First-principles data

Compound; Symmetry; Case; Functional; Zinc-67 nuclear quadrupole coupling constant (NQCC) [MHz]; Atomic spin population (Voronoi partitioning) [electrons]
wurtzite ZnO; P63mc; In on Zn's site next to a vacancy of Zn, charge 0, spin 1/2, about C1 symmetry, nucleus: Zn with 4 O at 1.93 to 2.00 Å, 2.0 Å from the atom with the most spin; r2SCAN on HSE06 geometries; 14.2; 0.010